{"compound": "Bi_S point defect in suspended monolayer 2H-MoS₂", "method": "rev-vdW-DF2", "remark": "not checked against measurements", "formation energy of the neutral defect relative to solid Bi and α-S [eV]": 2.51}
{"compound": "O on Se's site beside O on Se's site in the same plane in free-standing monolayer 2H-WSe2", "method": "HSE", "remark": "a lower bound, as the guest's own compounds aren't counted; not checked against measurements", "neutral defect formation energy (W-rich, O from O₂ gas) [eV]": -4.61, "neutral defect formation energy (Se-rich, O from O₂ gas) [eV]": -2.67}
{"compound": "tantalum atom replacing molybdenum next to a missing tellurium atom in a free-standing 2H-MoTe₂ monolayer", "method": "rev-vdW-DF2", "remark": "a lower bound, as the guest's own compounds aren't counted; not checked against measurements", "formation energy in charge state 0, Mo-rich conditions, with Ta in equilibrium with bcc Ta [eV]": 1.93, "formation energy in charge state 0, Te-rich conditions, with Ta in equilibrium with bcc Ta [eV]": 1.66}
{"compound": "(CH)_N in free-standing monolayer h-BN", "method": "r²SCAN+rVV10", "remark": "a lower bound, as the guest's own compounds aren't counted; not checked against measurements", "formation energy of the neutral defect under B-rich conditions, with C from graphite and H from H₂ gas [eV]": 0.13, "formation energy of the neutral defect under N-rich conditions, with C from graphite and H from H₂ gas [eV]": 2.82}
{"compound": "sulfur adatom on free-standing single-layer 1T-HfS₂", "method": "rev-vdW-DF2", "remark": "not checked against measurements", "E_form of the neutral defect relative to bulk α-S [eV]": 0.82, "energy of formation when neutral, hafnium-rich environment [eV]": 3.17, "energy of formation when neutral, sulfur-rich environment [eV]": 0.82}
{"compound": "Cl_S defect in a free-standing 1T-ZrS₂ monolayer", "method": "r²SCAN+rVV10", "remark": "depends on the cell's size; not checked against measurements", "charge-neutral formation energy with respect to Cl₂ gas and α-sulfur [eV]": -0.52}
{"compound": "Fe_Pt defect in a free-standing 1T-PtSe₂ monolayer", "method": "r²SCAN+rVV10", "remark": "not checked against measurements", "formation energy when neutral (from bcc Fe and fcc Pt) [eV]": 0.79}
{"compound": "Mn_Hf defect in a free-standing 1T-HfSe₂ monolayer", "method": "rev-vdW-DF2", "remark": "a lower bound, as the guest's own compounds aren't counted; not checked against measurements", "neutral defect formation energy under Hf-rich conditions, with μ_Mn referenced to α-Mn [eV]": 3.13, "neutral defect formation energy under Se-rich conditions, with μ_Mn referenced to α-Mn [eV]": -0.69}
{"compound": "Nb on W's site in free-standing monolayer WS2 (2H) under 4% biaxial tension", "method": "r²SCAN+rVV10", "remark": "not checked against measurements", "neutral formation energy from bcc Nb and bcc W [eV]": -1.34}
{"compound": "substitutional N on the Se sublattice next to an adjacent V_Se in the same Se sublayer of unsupported monolayer 2H-MoSe₂", "method": "HSE", "remark": "a lower bound, as the guest's own compounds aren't counted; not checked against measurements", "neutral defect formation energy (Mo-rich, N from N₂ gas) [eV]": 2.34, "neutral defect formation energy (Se-rich, N from N₂ gas) [eV]": 4.65}
{"compound": "Ag on Pd's site beside a vacancy of Se in free-standing monolayer PdSe2 (pentagonal)", "method": "HSE", "remark": "a hybrid suits the metal reservoir poorly; not checked against measurements", "formation energy when neutral (from fcc Ag, fcc Pd and solid Se) [eV]": 3.26}
{"compound": "Cl on S's site in free-standing monolayer 1T-PtS2", "method": "rev-vdW-DF2", "remark": "a lower bound, as the guest's own compounds aren't counted; not checked against measurements", "neutral defect formation energy (Pt-rich, Cl from Cl₂ gas) [eV]": 0.01, "neutral defect formation energy (S-rich, Cl from Cl₂ gas) [eV]": 0.51}
{"compound": "Cl substituting for S in free-standing monolayer GaS", "method": "rev-vdW-DF2", "remark": "a lower bound, as the guest's own compounds aren't counted; not checked against measurements", "neutral defect formation energy (Ga-rich, Cl from Cl₂ gas) [eV]": -0.22, "neutral defect formation energy (S-rich, Cl from Cl₂ gas) [eV]": 1.06}
{"compound": "F substituting for Se in free-standing monolayer GaSe", "method": "HSE", "remark": "not checked against measurements", "E_f(q = 0), F₂ gas and solid Se references [eV]": -0.64}
{"compound": "Ge_P point defect in unsupported 1L black phosphorus", "method": "rev-vdW-DF2", "remark": "not checked against measurements", "formation energy when neutral (from diamond-structure Ge and black P) [eV]": 0.74, "formation energy when neutral (with P from the monolayer itself and the rest from the elements) [eV]": 0.84}
{"compound": "Sb on In's site beside a vacancy of Se in free-standing monolayer InSe", "method": "HSE", "remark": "not checked against measurements", "formation energy when neutral (from solid Sb, solid In and solid Se) [eV]": 3.38}
{"compound": "an adatom of O on free-standing monolayer SnS (puckered)", "method": "r²SCAN+rVV10", "remark": "not checked against measurements", "defect formation energy in the neutral charge state, with the chemical potential set by O₂ gas [eV]": -1.14}